DFT results

- tetragonal Mg₆ZnVO₈ (space group P4/mmm, No. 123), T = 600 K: r²SCAN+U lattice thermal conductivity 11 W/(m K), isotope-pure lattice thermal conductivity (LTC) 11 W/(m K), phonon thermal conductivity κ_ph in grains of size 100 nm 6.3 W/(m K), lattice thermal diffusivity 2.6 mm²/s, ρc_v 4.06 MJ/(m³ K), heat-capacity-weighted anharmonic linewidth (% of frequency) 3.1
- monoclinic FeAs₃O₉ (space group Cc, No. 9), T = 300 K: r²SCAN+U κ_ph ∥ a 2.5 W/(m K), lattice thermal conductivity along [010] 2.3 W/(m K), lattice part of the thermal conductivity along c 2.2 W/(m K)
- Y-211 (BaY₂CuO₅), T = 300 K: r2SCAN lattice thermal conductivity 3.9 W/(m K), isotope-pure lattice thermal conductivity (LTC) 3.9 W/(m K), phonon thermal conductivity κ_ph in grains of size 100 nm 2.8 W/(m K), lattice thermal diffusivity 1.5 mm²/s, ρc_v 2.53 MJ/(m³ K), heat-capacity-weighted anharmonic linewidth (% of frequency) 2.2
- BaAg2SnS4 (space group I222), at 300 K: r2SCAN κ_ph ∥ a 0.76 W/(m K), lattice thermal conductivity along [010] 0.52 W/(m K), lattice part of the thermal conductivity along c 0.75 W/(m K)